Calculated properties

We ran PBEsol on polar orthorhombic (Pca21) ZrO2 with Tb on 6.25% of the cation sites and compensating vacancies on 1.56% of the O sites (stress-free, one quasi-random Zr30Tb2O63 cell) and found that its tr(ε^S)/3 (static, relative) is 27.4, its static relative permittivity ε$_r$ along the long axis a at constant strain is 22.4, its clamped static relative permittivity along b is 28.6 and its polar-axis (c) static dielectric constant, strain-clamped is 31.1.